DFT results

Compound  System  Method  Result
Al2PbGeI2  sheet, two layers, parallel, I over I  PBE+D3(BJ)  density of states within about 0.2 eV of the Fermi level 0.343 states/eV per atom; binding energy of the two layers 0.192 J/m²
CoTe$_{2}$  two-dimensional crystal  rev-vdW-DF2  density of states within about 0.2 eV of the Fermi level 0.609 states/eV per atom